Calculated properties

| Compound | Symmetry | Method | Remark | Mixing enthalpy with respect to Imm2 Pb4SnS3Se2 and Imm2 Pb4SnS3Te2 [meV per atom] |
|---|---|---|---|---|
| SnPb4S3TeSe | #44 | GGA-PBEsol | doubtful: the cell and its end members may not have kept one structure | 1.448 |